With r2SCAN+rVV10, we obtain for a surface Hf atom (bonded to 6 O, and to 2 F of the adsorbate; 1.3 Å below the adsorbate-free surface's top heavy atom) beside reacted XeF2 (split into Xe (with no bond to the surface) and 2 × F (on Hf)) on hydroxylated monoclinic HfO2(001) surface (7.6 bridging OH/nm²) (surface coverage 0.95 nm⁻²) (remark: other products may be lower) a shortest Hf–O bond of 2.04 Å, a longest Hf–O bond length of 2.38 Å, a shortest Hf–F_ads bond distance of 2.02 Å and a max. Hf-F bond length (substrate-adsorbate) of 2.16 Å.